Calculated properties

r2SCAN+rVV10 run on bare Cu(111), tris(acetylacetonato)ruthenium adsorbed, 1.48 nm² cell (remark: a lower, reacted state exists) finished: d_min(O_molecule–Cu_surface) = 2.13 Å, d_min(C_molecule–Cu_surface) = 2.32 Å, Δd_max(Ru–O)/d0 upon adsorption = 4 %, net Bader charge on the adsorbed molecule = -0.54 e